Computed values

CaSc2Pt3 (P4/mmm)
functional: HSE
DOS near EF (about ±0.2 eV): 0.409 states/eV per atom